First-principles data

hybrid DFT (HSE06) predicts that Ge hopping along Si⁰-Si²⁺-O at a Si(001)/SiO2 interface, model A (entry 32: Si-Si 2.36 Å, Si-O-Si 142°) has a total-energy change for the migration step of 0.280 eV.

HSE06 (VASP, on a learned potential's structure, mesh: 2) gives S hopping along Si⁰-Si²⁺-O at a Si(001)/SiO2 interface, model B (entry 30: Si-Si 2.37 Å, Si-O-Si 143°) a total-energy change for the migration step of 2.29 eV.